## ScGeNO$_2$ (Imma)
r²SCAN results
computed minimum direct band gap: 1.574 eV

## tungsten germanide (WGe$_2$) (I4/mmm)
SevenNet-0 (machine-learned potential) results
volume: 15.5 A^3/atom

## TiPt$_2$Al intermetallic (P4/mmm), in the unit cell of TiCu$_2$Al
HSE06 results
remark: doubtful: differences from other cells or methods may come from unequal k-meshes, smearings or other settings
C$_{11}$: 107.3 GPa
C$_{12}$: 398.3 GPa
C$_{13}$: 263.6 GPa
C$_{33}$: 394.9 GPa
C$_{44}$: 148.8 GPa

## Co2Pt5Ni3 (C2/m), +1.6% biaxial strain in the (001) plane
optB88-vdW results
total magnetic moment per atom: 0.76 μB/atom